* NbAgO₃ (Cmcm): DFT (PBEsol) ΔE_f -1.89 eV per atom
* InCd (Pm3̄m): DFT (PBE) ΔE_f 0.05 eV per atom
* MoTaS₃Te (P3m1): PET-OMat-S (machine-learned potential) (remark: doubtful: it includes the strain energy of another functional's geometry) ΔE_f -0.79 eV per atom
* ZrHfN₂ (P6̄m2): LAK ΔE_f -1.79 eV per atom
* TaMo4 (R-3m): DFT (PBE) ΔE_f 0.30 eV per atom
* Ni₂GeNb (Pmmn): DFT (PBE) ΔE_f -0.32 eV per atom
* Au₂Pd (Cmcm): PET-OMat-S (machine-learned potential) ΔE_f -0.11 eV per atom
* Ni₂Pt₃Co (P2/m): DFT (PBEsol) ΔE_f -0.09 eV per atom